Calculated properties

r²SCAN on r²SCAN+rVV10 geometries gives a surface Zn atom (bonded to 3 O, and to N of the adsorbate; 1.6 Å below the adsorbate-free surface's top heavy atom) beside reacted SiH3(NMe2) (split into C2H8NSi (on O and Zn) and H (on Ga)) on clean amorphous InGaZnO4 surface (adsorbate coverage of 0.86 per nm²) (remark: one small patch, and a learned potential made the glass; other products may be lower) a net Bader charge of the zinc atom in the ground state of 1.28 e and a Bader charge on Zn in the core-hole state, including the charge of the hole of 1.86 e.